Relaxed structures from a DFT study of these cases:
- an O vacancy with 2 N in place of 2 O beside it near the interface of orthorhombic Hf0.5Zr0.5O2(100) on amorphous SiO2
- an O vacancy near the interface of orthorhombic Hf0.5Zr0.5O2(100) on amorphous SiO2

They can include metastable forms and reference structures, such as a clean host or a free molecule. Learned potentials proposed many of the starting structures, and made any amorphous part.

A periodic cell (Hf25N2O171Si37Zr25, charge +3, net moment 1 μB), relaxed in r2SCAN:
260
Lattice="11.3069 0 0 0.0483 11.343 0 0 0 25.8547" pbc="T T T"
O 11.172 10.255 0.044
O 2.796 5.975 0.07
O 6.739 1.048 0.165
O 4.695 7.776 0.237
O 9.304 1.855 0.292
O 0.305 6.725 0.284
O 7.15 8.793 0.278
O 4.856 4.136 0.433
O 2.437 10.843 0.351
Zr 9.092 4.091 0.93
Hf 1.038 4.911 0.917
Zr 2.442 1.827 0.954
Zr 4.605 5.909 1.22
Zr 11.313 8.564 1.155
Hf 5.913 2.777 1.349
Zr 6.867 10.698 1.279
Hf 10.484 0.59 1.437
Hf 8.22 7.391 1.374
Hf 3.642 9.515 1.354
O 1.943 8.414 1.749
O 8.821 10.708 1.732
O 4.27 1.557 1.807
O 10.9 3.665 1.847
O 6.545 6.214 1.83
O 7.7 3.31 2.427
O 2.031 3.409 2.441
O 0.962 1.073 2.504
O 9.924 7.916 2.534
O 5.37 10.119 2.49
O 3.243 5.593 2.622
O 8.872 5.611 2.574
O 4.183 7.949 2.747
O 11.069 10.212 2.694
O 6.528 1.026 2.752
O 0.712 6.139 2.913
O 5.312 3.957 3.047
O 7.508 8.661 2.985
O 9.813 1.585 3.134
O 3.042 10.704 3.053
Zr 0.28 2.84 3.625
Zr 7.051 5.104 3.625
Zr 2.417 7.313 3.603
Zr 4.684 0.559 3.684
Zr 9.29 9.685 3.711
Hf 7.991 1.808 4.025
Hf 3.444 4.077 3.988
Hf 10.303 6.301 3.987
Hf 5.692 8.587 4.015
Hf 1.252 10.893 4.019
O 3.493 1.979 4.487
O 10.339 4.231 4.513
O 5.849 6.528 4.481
O 1.267 8.792 4.47
O 8.109 11.089 4.543
O 9.598 8.089 5.043
O 0.518 1.291 5.117
O 7.327 3.552 5.067
O 2.779 5.817 5.093
O 5.078 10.35 5.081
O 1.686 3.564 5.212
O 8.482 5.829 5.208
O 6.18 1.294 5.319
O 3.978 8.088 5.31
O 10.748 10.384 5.306
O 4.693 4.243 5.716
O 0.199 6.517 5.702
O 6.99 8.824 5.705
O 9.181 1.987 5.811
O 2.469 11.074 5.761
Zr 2.323 1.814 6.302
Zr 9.126 4.086 6.272
Zr 4.608 6.346 6.27
Zr 0.108 8.622 6.272
Zr 6.888 10.893 6.304
Hf 5.884 2.886 6.638
Hf 1.397 5.141 6.626
Hf 8.156 7.423 6.573
Hf 3.67 9.68 6.636
Hf 10.395 0.61 6.679
O 6.457 6.243 7.106
O 1.954 8.517 7.118
O 4.165 1.725 7.209
O 10.972 3.969 7.179
O 8.713 10.811 7.213
O 9.921 7.958 7.628
O 7.657 3.445 7.724
O 3.178 5.656 7.678
O 5.434 10.232 7.713
O 0.865 1.13 7.771
O 8.816 5.691 7.831
O 2.041 3.393 7.858
O 4.311 7.985 7.889
O 11.081 10.217 7.909
O 6.56 1.151 7.964
O 7.54 8.528 8.341
O 5.302 3.961 8.399
O 0.787 6.26 8.356
O 3.069 10.775 8.446
O 9.792 1.731 8.519
Zr 0.198 2.904 8.912
Zr 6.968 5.276 8.911
Zr 2.544 7.452 8.867
Zr 9.254 9.68 8.905
Zr 4.771 0.622 8.964
Hf 3.496 4.067 9.248
Hf 10.234 6.389 9.154
Hf 7.888 2.023 9.317
Hf 5.72 8.701 9.31
Hf 1.246 10.86 9.292
O 5.687 6.614 9.713
O 1.283 8.793 9.683
O 10.353 4.366 9.833
O 3.567 1.971 9.978
O 8.383 11.333 10.033
O 2.76 5.817 10.216
O 9.666 8.094 10.198
O 1.668 3.52 10.402
O 7.262 3.783 10.4
O 8.428 6.007 10.41
O 5.18 10.471 10.351
O 0.48 1.294 10.504
O 10.769 10.3 10.473
O 6.216 1.462 10.592
O 3.927 8.21 10.592
O 7.12 9.021 10.889
O 4.61 4.298 11.06
O 0.041 6.503 11.102
O 9.019 2.313 11.155
O 2.301 10.946 11.187
Hf 9.936 0.575 11.36
Zr 0.19 8.526 11.449
Zr 9.041 4.361 11.535
Zr 4.437 6.404 11.501
Zr 2.339 1.692 11.565
Hf 1.317 5.06 11.619
Zr 6.772 10.992 11.668
Hf 8.252 7.621 11.839
Hf 5.984 3.095 12.107
O 6.392 6.415 12.161
O 1.869 8.402 12.331
Hf 3.449 9.598 12.325
O 10.89 3.945 12.414
O 8.557 11.111 12.682
O 2.692 5.989 12.783
O 9.82 8.623 12.768
O 3.624 1.01 12.953
O 8.866 5.936 13.043
O 6.212 1.304 13.112
N 1.961 3.308 13.116
O 5.295 10.42 13.132
O 7.537 3.92 13.204
O 4.595 7.702 13.252
N 9.917 11.254 13.306
O 7.27 8.361 13.48
O 4.69 3.486 13.568
Si 6.122 7.272 13.591
Si 4.933 0.552 13.824
Si 0.435 3.712 13.791
Si 10.053 9.682 14.026
Si 7.888 5.234 14.187
O 0.664 5.315 14.191
O 2.852 9.89 14.209
Si 3.257 3.529 14.289
Si 2.154 6.048 14.365
O 0.276 9.351 14.383
O 6.565 6.095 14.645
O 11.065 2.606 14.685
O 2.037 7.466 15.046
Si 1.751 9.074 15.045
O 3.097 4.967 15.078
O 9.018 9.536 15.23
O 4.878 0.759 15.429
O 2.963 2.416 15.434
O 8.755 4.993 15.515
O 0.286 0.287 15.973
Si 11.025 1.783 16.086
Si 4.17 1.912 16.385
O 9.47 1.687 16.486
O 9.588 7.341 16.475
O 5.111 3.23 16.585
O 1.624 9.51 16.603
Si 9.154 8.891 16.712
Si 9.44 5.766 16.793
O 10.837 5.002 17.068
O 0.572 2.635 17.162
Si 0.468 10.501 17.153
O 7.537 3.14 17.403
O 10.377 9.698 17.415
O 7.742 9.035 17.507
Si 8.732 2.177 17.838
Si 6.071 3.628 17.83
O 3.7 1.446 17.869
Si 11.153 3.757 18.077
O 6.123 5.198 18.246
O 8.662 5.606 18.177
O 0.838 11.262 18.527
O 8.158 0.891 18.608
O 9.825 3.038 18.689
Si 7.055 8.88 18.99
O 5.59 2.749 19.098
Si 7.377 5.819 19.11
O 0.811 4.237 19.249
O 5.434 8.994 19.197
Si 4.27 1.854 19.357
O 7.356 7.377 19.478
O 1.279 6.849 19.655
O 7.723 10.001 19.942
Si 8.441 0.075 19.971
Si 0.294 10.887 20.011
O 4.696 0.516 20.133
O 0.516 9.309 20.166
O 10.051 11.19 20.153
Si 1.158 5.371 20.313
O 3.316 2.666 20.407
O 3.049 8.69 20.429
O 7.516 5.009 20.497
Si 1.532 8.155 20.587
Si 4.652 8.758 20.613
O 2.575 5.073 21.009
O 1 0.403 21.137
O 7.972 0.994 21.194
O 5.072 4.421 21.235
Si 3.577 3.904 21.449
O 5.16 7.409 21.358
O 0.044 5.441 21.505
Si 4.687 0.133 21.711
O 5.034 9.901 21.699
Si 6.581 4.613 21.75
O 1.116 7.756 22.122
O 3.272 0.406 22.394
Si 7.229 1.651 22.43
O 7.15 3.252 22.378
Si 1.698 0.621 22.555
O 5.764 0.987 22.558
Si 0.368 6.435 22.739
O 6.516 5.789 22.88
Si 5.435 6.991 22.887
O 3.419 3.617 23.052
O 1.4 2.092 23.175
O 4.037 6.544 23.584
O 10.367 6.68 23.648
O 1.512 5.811 23.716
O 1.232 10.886 23.678
O 8.102 1.352 23.778
O 6.006 8.224 23.796
Si 2.526 2.806 24.128
Si 2.689 6.636 24.448
O 2.257 8.206 24.83
O 3.329 1.704 24.995
Si 10.156 6.408 25.241
Si 7.935 1.874 25.267
Si 5.743 8.716 25.289
Si 1.127 11.075 25.257
O 1.879 3.539 25.499
O 10.65 4.741 25.512
O 7.428 3.376 25.639
O 5.157 10.17 25.736
O 0.609 1.2 25.816
O 8.618 5.878 25.815
O 9.669 7.972 25.832

A periodic cell (Hf25N2O171Si37Zr25, charge +1, net moment 1 μB), relaxed in r2SCAN:
260
Lattice="11.3069 0 0 0.0483 11.343 0 0 0 25.8547" pbc="T T T"
O 11.181 10.251 0.037
O 6.725 1.036 0.155
O 2.848 5.982 0.166
O 4.932 7.636 0.232
O 7.254 8.818 0.247
O 9.303 1.844 0.278
O 0.321 6.747 0.305
O 4.872 4.085 0.39
O 2.44 10.897 0.377
Zr 2.424 1.82 0.939
Zr 9.103 4.087 0.924
Hf 1.075 4.935 0.912
Hf 3.548 9.271 1.042
Zr 11.284 8.577 1.175
Hf 5.915 2.747 1.341
Zr 4.638 5.811 1.272
Zr 6.831 10.667 1.269
Hf 10.467 0.585 1.433
Hf 8.224 7.376 1.385
O 8.799 10.713 1.74
O 4.253 1.571 1.774
O 10.907 3.66 1.818
O 6.587 6.174 1.843
O 1.85 8.427 1.873
O 7.689 3.299 2.414
O 2.029 3.401 2.419
O 5.316 10.077 2.409
O 0.937 1.073 2.471
O 9.904 7.907 2.547
O 8.892 5.59 2.572
O 6.493 1.004 2.739
O 3.225 5.578 2.666
O 4.153 7.916 2.658
O 11.038 10.214 2.697
O 0.702 6.108 2.93
O 5.292 4.001 2.994
O 7.48 8.659 2.96
O 9.79 1.594 3.113
O 3.007 10.713 3.053
Zr 4.601 0.496 3.613
Zr 0.265 2.836 3.603
Zr 7.057 5.1 3.627
Zr 2.414 7.32 3.602
Zr 9.264 9.681 3.714
Hf 7.957 1.792 4.008
Hf 3.431 4.067 4
Hf 10.304 6.287 3.995
Hf 5.642 8.587 3.953
Hf 1.254 10.871 3.992
O 3.49 1.974 4.46
O 10.321 4.222 4.501
O 5.822 6.522 4.456
O 1.242 8.781 4.503
O 8.094 11.084 4.53
O 7.303 3.539 5.05
O 9.575 8.081 5.046
O 5.063 10.333 5.046
O 0.506 1.276 5.063
O 2.759 5.808 5.115
O 1.669 3.558 5.2
O 8.462 5.822 5.21
O 6.181 1.281 5.323
O 3.946 8.08 5.268
O 10.719 10.37 5.308
O 4.689 4.241 5.707
O 0.178 6.513 5.715
O 6.962 8.807 5.673
O 2.461 11.069 5.747
O 9.167 1.991 5.776
Zr 2.31 1.802 6.272
Zr 9.105 4.074 6.267
Zr 4.59 6.341 6.257
Zr 0.078 8.62 6.279
Zr 6.859 10.88 6.291
Hf 10.371 0.61 6.64
Hf 5.874 2.863 6.634
Hf 1.388 5.139 6.624
Hf 8.132 7.431 6.572
Hf 3.653 9.676 6.617
O 10.954 3.981 7.148
O 6.436 6.239 7.107
O 1.935 8.525 7.126
O 4.142 1.731 7.189
O 8.689 10.808 7.183
O 9.895 7.953 7.631
O 0.843 1.13 7.672
O 7.637 3.437 7.713
O 3.166 5.657 7.679
O 5.405 10.232 7.687
O 8.791 5.686 7.834
O 2.022 3.396 7.851
O 4.293 7.982 7.876
O 11.039 10.232 7.926
O 6.522 1.163 7.963
O 7.514 8.547 8.332
O 5.282 3.954 8.405
O 0.772 6.259 8.358
O 3.053 10.78 8.419
O 9.768 1.748 8.452
Zr 0.19 2.898 8.872
Zr 6.95 5.253 8.903
Zr 2.525 7.444 8.86
Zr 9.205 9.741 8.932
Zr 4.732 0.641 8.971
Hf 10.209 6.41 9.145
Hf 1.23 10.865 9.247
Hf 7.904 1.965 9.318
Hf 3.478 4.022 9.264
Hf 5.704 8.71 9.297
O 5.678 6.614 9.713
O 1.246 8.788 9.672
O 10.345 4.364 9.822
O 3.506 1.965 9.945
O 8.241 11.294 9.932
O 2.754 5.804 10.217
O 9.641 8.123 10.197
O 0.533 1.28 10.261
O 5.173 10.473 10.324
O 1.626 3.525 10.423
O 7.283 3.755 10.403
O 8.421 6.002 10.405
O 10.737 10.364 10.542
O 6.183 1.48 10.604
O 3.899 8.208 10.599
O 7.078 8.987 10.904
O 4.614 4.289 11.069
O 11.328 6.518 11.087
O 9.063 2.259 11.154
O 2.286 10.922 11.169
Zr 0.167 8.559 11.43
Zr 9.048 4.334 11.508
Zr 4.439 6.397 11.491
Hf 10.226 0.692 11.564
Zr 2.225 1.676 11.629
Hf 1.3 5.082 11.608
Zr 6.811 11.002 11.625
Hf 8.245 7.609 11.831
Hf 5.984 3.08 12.101
O 6.396 6.374 12.162
Hf 3.418 9.611 12.299
O 10.886 3.955 12.435
O 1.825 8.42 12.354
O 8.62 11.083 12.578
O 2.678 6.008 12.776
O 9.824 8.579 12.792
O 3.605 1.008 12.954
O 8.872 5.912 13.029
O 6.219 1.282 13.111
N 1.966 3.342 13.14
O 5.277 10.403 13.099
O 7.557 3.885 13.211
O 4.599 7.655 13.266
N 9.885 11.209 13.385
O 7.269 8.322 13.488
O 4.706 3.477 13.586
Si 6.126 7.228 13.591
Si 4.923 0.531 13.791
Si 0.444 3.74 13.805
Si 10.028 9.628 14.054
Si 7.91 5.207 14.176
O 0.665 5.343 14.216
O 2.831 9.896 14.205
Si 3.268 3.545 14.29
Si 2.163 6.065 14.36
O 0.237 9.311 14.482
O 6.584 6.056 14.649
O 11.057 2.688 14.751
O 3.117 4.99 15.073
O 2.06 7.473 15.074
Si 1.751 9.077 15.058
O 8.973 9.453 15.245
O 4.867 0.742 15.405
O 2.965 2.438 15.447
O 8.787 4.995 15.514
O 0.326 0.32 15.942
Si 11.054 1.806 16.108
Si 4.173 1.891 16.366
O 9.501 1.659 16.516
O 5.127 3.199 16.593
O 9.639 7.321 16.55
O 1.651 9.54 16.62
Si 9.171 8.867 16.735
Si 9.457 5.741 16.812
O 10.842 4.972 17.129
Si 0.478 10.535 17.126
O 0.584 2.627 17.225
O 7.549 3.098 17.414
O 10.383 9.733 17.386
O 7.768 8.996 17.552
Si 6.082 3.58 17.841
O 3.706 1.414 17.853
Si 8.742 2.135 17.857
Si 11.145 3.732 18.145
O 8.647 5.563 18.178
O 6.122 5.146 18.281
O 0.749 0.009 18.487
O 8.167 0.839 18.615
O 9.812 2.996 18.733
Si 7.067 8.832 19.023
O 5.607 2.68 19.096
Si 7.382 5.771 19.133
O 5.446 8.937 19.219
Si 4.269 1.807 19.345
O 0.749 4.206 19.362
O 7.369 7.329 19.51
O 1.239 6.812 19.665
Si 8.449 0.032 19.985
O 0.574 9.316 19.965
O 7.722 9.961 19.977
Si 0.305 10.893 19.964
O 4.677 0.463 20.122
O 10.056 11.134 20.17
O 3.318 2.634 20.386
Si 1.184 5.357 20.379
O 3.055 8.623 20.406
O 7.543 4.962 20.516
Si 1.51 8.16 20.528
Si 4.65 8.695 20.631
O 2.665 5.082 20.932
O 1.012 0.356 21.124
O 7.991 0.964 21.198
O 5.111 4.333 21.22
Si 3.596 3.877 21.426
O 5.16 7.355 21.382
Si 4.677 0.09 21.704
O 0.196 5.438 21.666
O 5.012 9.856 21.704
Si 6.6 4.562 21.767
O 0.994 7.901 22.049
O 3.27 0.392 22.382
Si 7.238 1.603 22.44
O 7.178 3.204 22.393
O 5.769 0.946 22.531
Si 1.695 0.606 22.551
Si 0.427 6.575 22.807
O 6.507 5.727 22.891
Si 5.458 6.963 22.923
O 3.384 3.632 23.021
O 1.392 2.09 23.133
O 4.089 6.619 23.695
O 10.375 6.725 23.662
O 6.158 8.187 23.749
O 1.227 10.886 23.675
O 8.099 1.295 23.786
O 1.597 6.2 23.845
Si 2.504 2.812 24.109
Si 2.806 6.914 24.665
O 3.304 1.703 24.958
O 2.646 8.448 25.158
Si 5.871 8.656 25.248
Si 7.93 1.854 25.268
Si 10.174 6.415 25.253
Si 1.136 11.077 25.259
O 1.862 3.558 25.459
O 10.671 4.762 25.501
O 7.439 3.362 25.616
O 5.199 10.083 25.632
O 0.591 1.203 25.787
O 8.628 5.872 25.81
O 9.673 7.964 25.842

A periodic cell (Hf25N2O171Si37Zr25, charge +2, net moment 2 μB), relaxed in r2SCAN:
260
Lattice="11.3069 0 0 0.0483 11.343 0 0 0 25.8547" pbc="T T T"
O 11.179 10.265 0.044
O 2.853 5.994 0.145
O 6.728 1.045 0.157
O 4.938 7.645 0.215
O 7.258 8.828 0.248
O 9.302 1.852 0.283
O 0.328 6.756 0.297
O 4.867 4.088 0.401
O 2.442 10.905 0.379
Zr 2.429 1.829 0.937
Zr 9.107 4.093 0.924
Hf 1.081 4.947 0.911
Hf 3.547 9.263 1.007
Zr 11.283 8.584 1.169
Hf 5.919 2.753 1.345
Zr 4.635 5.825 1.258
Zr 6.828 10.675 1.267
Hf 10.466 0.593 1.438
Hf 8.225 7.381 1.377
O 8.798 10.723 1.749
O 4.253 1.58 1.789
O 10.912 3.672 1.831
O 6.586 6.177 1.842
O 1.852 8.436 1.87
O 7.692 3.306 2.422
O 2.033 3.402 2.435
O 5.312 10.092 2.411
O 0.933 1.082 2.492
O 9.902 7.915 2.543
O 8.893 5.594 2.575
O 4.16 7.919 2.64
O 6.497 1.012 2.746
O 3.223 5.584 2.658
O 11.04 10.219 2.7
O 0.703 6.122 2.934
O 5.293 3.999 3.01
O 7.478 8.666 2.959
O 9.792 1.601 3.128
O 3.002 10.73 3.086
Zr 4.597 0.507 3.614
Zr 0.268 2.841 3.606
Zr 7.054 5.103 3.619
Zr 2.418 7.33 3.587
Zr 9.263 9.688 3.706
Hf 5.637 8.599 3.939
Hf 7.957 1.798 4.011
Hf 3.428 4.072 3.996
Hf 10.303 6.294 3.989
Hf 1.246 10.883 4.001
O 3.488 1.979 4.494
O 10.324 4.226 4.518
O 5.818 6.53 4.456
O 1.239 8.786 4.504
O 8.092 11.089 4.539
O 9.578 8.083 5.043
O 0.502 1.289 5.107
O 7.308 3.543 5.057
O 2.758 5.814 5.117
O 5.061 10.34 5.05
O 1.668 3.563 5.214
O 8.458 5.825 5.206
O 6.177 1.287 5.333
O 3.941 8.092 5.254
O 10.709 10.38 5.31
O 4.69 4.25 5.713
O 0.168 6.507 5.726
O 6.961 8.813 5.67
O 9.165 1.989 5.802
O 2.441 11.076 5.778
Zr 4.59 6.353 6.236
Zr 2.307 1.81 6.286
Zr 9.114 4.077 6.26
Zr 0.089 8.622 6.264
Zr 6.861 10.88 6.278
Hf 5.87 2.874 6.625
Hf 1.385 5.139 6.627
Hf 8.127 7.428 6.551
Hf 3.647 9.68 6.61
Hf 10.378 0.613 6.654
O 6.431 6.244 7.103
O 1.945 8.506 7.118
O 4.143 1.739 7.213
O 10.954 3.974 7.186
O 8.691 10.813 7.203
O 9.89 7.958 7.627
O 7.634 3.445 7.714
O 3.175 5.653 7.689
O 5.399 10.239 7.682
O 0.84 1.136 7.761
O 8.788 5.689 7.827
O 2.025 3.393 7.87
O 4.301 7.987 7.869
O 11.066 10.217 7.903
O 6.538 1.151 7.972
O 7.512 8.548 8.327
O 5.287 3.953 8.412
O 0.777 6.264 8.365
O 3.043 10.789 8.435
O 9.769 1.744 8.5
Zr 2.542 7.447 8.849
Zr 4.744 0.623 8.95
Zr 0.179 2.895 8.912
Zr 6.941 5.275 8.898
Zr 9.233 9.692 8.879
Hf 10.209 6.386 9.131
Hf 3.481 4.067 9.249
Hf 7.873 2.021 9.298
Hf 5.702 8.71 9.294
Hf 1.219 10.883 9.277
O 5.66 6.621 9.714
O 1.283 8.801 9.665
O 10.328 4.367 9.829
O 3.549 1.968 10.005
O 8.363 11.338 9.995
O 2.755 5.821 10.23
O 9.645 8.097 10.194
O 5.17 10.468 10.299
O 1.648 3.529 10.416
O 7.268 3.78 10.395
O 8.407 6.019 10.408
O 0.473 1.29 10.48
O 10.744 10.312 10.465
O 6.207 1.473 10.605
O 3.893 8.219 10.619
O 7.091 9.004 10.897
O 9.046 2.315 11.149
O 4.615 4.31 11.072
O 0.029 6.492 11.082
O 2.275 10.925 11.186
Hf 9.834 0.536 11.395
Zr 0.183 8.517 11.374
Zr 9.04 4.372 11.515
Zr 4.438 6.419 11.503
Zr 2.292 1.677 11.561
Hf 1.323 5.073 11.625
Zr 6.73 10.988 11.687
Hf 8.248 7.639 11.834
Hf 5.98 3.082 12.085
O 6.399 6.439 12.159
O 10.883 4.002 12.449
O 1.789 8.407 12.389
Hf 3.374 9.599 12.372
O 8.509 11.104 12.584
O 2.688 5.997 12.814
O 9.873 8.664 12.772
O 3.546 0.949 12.986
O 8.863 5.953 13.034
O 6.161 1.283 13.115
N 1.946 3.306 13.121
O 5.241 10.396 13.14
O 7.536 3.921 13.195
O 4.596 7.699 13.272
N 10.679 11.092 13.322
O 7.289 8.361 13.502
O 4.674 3.412 13.553
Si 6.128 7.28 13.596
Si 4.884 0.533 13.826
Si 0.435 3.732 13.811
Si 10.171 9.571 14.105
Si 7.891 5.236 14.171
Si 3.251 3.481 14.282
O 0.695 5.308 14.283
O 2.77 9.852 14.269
Si 2.204 6.016 14.415
O 6.568 6.09 14.641
O 11.054 2.594 14.674
O 0.236 8.984 14.678
O 3.15 4.912 15.081
O 2.206 7.397 15.191
Si 1.789 8.974 15.187
O 9.037 9.636 15.224
O 4.851 0.72 15.437
O 2.94 2.378 15.437
O 8.774 5 15.495
O 0.309 0.288 15.944
Si 11.054 1.795 16.091
Si 4.148 1.876 16.389
O 9.499 1.666 16.489
O 9.531 7.375 16.457
O 5.1 3.187 16.584
Si 9.142 8.938 16.705
O 1.676 9.537 16.714
Si 9.431 5.791 16.777
O 10.836 5.05 17.089
O 0.576 2.686 17.153
Si 0.473 10.529 17.166
O 7.532 3.092 17.388
O 10.379 9.719 17.411
O 7.728 9.084 17.494
Si 8.746 2.158 17.834
Si 6.067 3.581 17.823
O 3.679 1.418 17.876
Si 11.145 3.793 18.089
O 8.637 5.592 18.146
O 6.112 5.152 18.24
O 0.7 0.065 18.495
O 8.211 0.861 18.612
O 9.818 3.048 18.675
Si 7.043 8.881 18.978
O 5.595 2.695 19.087
Si 7.36 5.8 19.09
O 5.427 8.992 19.205
O 0.758 4.254 19.305
Si 4.26 1.824 19.361
O 7.342 7.367 19.422
O 1.255 6.848 19.653
O 0.601 9.356 19.949
O 7.723 9.981 19.944
Si 8.452 0.049 19.987
Si 0.298 10.926 19.984
O 4.679 0.485 20.138
O 10.051 11.139 20.223
O 3.311 2.651 20.4
Si 1.186 5.386 20.352
O 3.062 8.653 20.432
O 7.524 5.011 20.485
Si 1.517 8.19 20.528
Si 4.659 8.733 20.631
O 2.656 5.098 20.926
O 1.02 0.39 21.13
O 7.964 0.978 21.189
O 5.105 4.357 21.214
Si 3.592 3.902 21.429
O 5.185 7.387 21.362
O 0.188 5.462 21.634
Si 4.683 0.115 21.721
Si 6.6 4.592 21.744
O 5.032 9.883 21.713
O 0.974 7.925 22.039
O 3.273 0.402 22.401
Si 7.234 1.636 22.433
O 7.192 3.237 22.363
O 5.762 0.988 22.547
Si 1.699 0.625 22.561
Si 0.419 6.587 22.786
O 6.513 5.749 22.877
Si 5.469 6.987 22.904
O 3.385 3.66 23.027
O 1.399 2.107 23.149
O 4.093 6.648 23.67
O 10.374 6.72 23.656
O 6.172 8.204 23.739
O 1.221 10.903 23.68
O 8.1 1.33 23.779
O 1.596 6.212 23.82
Si 2.514 2.832 24.114
Si 2.807 6.921 24.638
O 3.316 1.724 24.968
O 2.645 8.454 25.146
Si 10.178 6.419 25.246
Si 5.882 8.668 25.236
Si 7.93 1.867 25.267
Si 1.134 11.09 25.263
O 1.867 3.568 25.471
O 10.677 4.767 25.509
O 7.438 3.373 25.628
O 5.205 10.091 25.628
O 0.594 1.214 25.803
O 8.633 5.877 25.81
O 9.676 7.969 25.837
